Calculated properties

Formula, Space group, Method, Bulk modulus [GPa]
Fe2MnGe, Fm-3m, r²SCAN, 134